r2SCAN+rVV10 gives a randomly mixed alloy of SnSe0.5S0.5 in Pnma an alloy mixing energy E_mix of 4.2 meV per atom, a regular-solution interaction parameter of 0.034 eV per shared site, a theoretical density of 5.57 g/cm³ and an excess volume relative to Vegard's law of 0.5 %. r²SCAN predicts that a randomly mixed alloy of Sc1.25Ti3.75Ge4 in Pnma has an alloy mixing energy E_mix of 39.5 meV per atom, a regular-solution interaction parameter of 0.379 eV per shared site, a total spin moment per atom of 0.02 μ_B/atom, a theoretical density of 5.77 g/cm³ and an excess volume relative to Vegard's law of -0.3 %. r²SCAN gives a random alloy of Cu2CdSi0.75Ge0.25S4 in Pmn21 an alloy mixing energy E_mix of 0.6 meV per atom, a regular-solution interaction parameter of 0.026 eV per shared site, a theoretical density of 4.38 g/cm³ and an excess volume relative to Vegard's law of 0.0 %. r²SCAN predicts that a random alloy of SrGd1.25Y0.75O4 in Pnma has an alloy mixing energy E_mix of 1.1 meV per atom, a regular-solution interaction parameter of 0.016 eV per shared site, a total spin moment per atom of 0.00 μ_B/atom, a theoretical density of 6.59 g/cm³ and an excess volume relative to Vegard's law of 0.0 %. r²SCAN predicts that a random alloy of Ca0.625Sr0.375SiO3 in P-1 has an alloy mixing energy E_mix of 3.3 meV per atom, a regular-solution interaction parameter of 0.071 eV per shared site, a theoretical density of 3.39 g/cm³ and an excess volume relative to Vegard's law of 0.1 %. r²SCAN predicts that a random alloy of SrHf0.5Ru0.5O3 in I4/mcm (remark: The cell didn't keep the structure that is given, since the atoms of one kind of site moved 0.26 Å together, so its values are those of a distorted form) has an alloy mixing energy E_mix of -0.2 meV per atom, a regular-solution interaction parameter of -0.004 eV per shared site, a total spin moment per atom of 0.20 μ_B/atom, a theoretical density of 7.10 g/cm³ and an excess volume relative to Vegard's law of -0.1 %. r²SCAN predicts that a random alloy of Sr0.35Ba0.65WO4 in I41/a has an alloy mixing energy E_mix of 6.1 meV per atom, a regular-solution interaction parameter of 0.161 eV per shared site, a theoretical density of 6.34 g/cm³ and an excess volume relative to Vegard's law of 0.1 %. r2SCAN+U gives a randomly mixed alloy of Sr2V0.5Cr0.5O4 in I4/mmm an alloy mixing energy E_mix of -39.8 meV per atom, a regular-solution interaction parameter of -1.115 eV per shared site, a total spin moment per atom of 0.00 μ_B/atom, a theoretical density of 5.25 g/cm³ and an excess volume relative to Vegard's law of -0.4 %. r²SCAN gives a random alloy of Cu2Si0.75Ge0.25Se3 in Cc an alloy mixing energy E_mix of 0.3 meV per atom, a regular-solution interaction parameter of 0.010 eV per shared site, a theoretical density of 5.34 g/cm³ and an excess volume relative to Vegard's law of 0.0 %. r2SCAN+rVV10 predicts that a randomly mixed alloy of Ru0.125V1.875O5 in Pmmn has an alloy mixing energy E_mix of 11.8 meV per atom, a regular-solution interaction parameter of 0.702 eV per shared site, a theoretical density of 3.62 g/cm³ and an excess volume relative to Vegard's law of -0.1 %. r²SCAN predicts that a randomly mixed alloy of Zn0.267Mg0.733SiAs2 in I-42d has an alloy mixing energy E_mix of 7.4 meV per atom, a regular-solution interaction parameter of 0.151 eV per shared site, a theoretical density of 3.87 g/cm³ and an excess volume relative to Vegard's law of 0.1 %. r²SCAN predicts that a random alloy of Ti1.25Sc3.75Ge3 in P63/mcm has an alloy mixing energy E_mix of 48.4 meV per atom, a regular-solution interaction parameter of 0.413 eV per shared site, a theoretical density of 4.87 g/cm³ and an excess volume relative to Vegard's law of -0.2 %.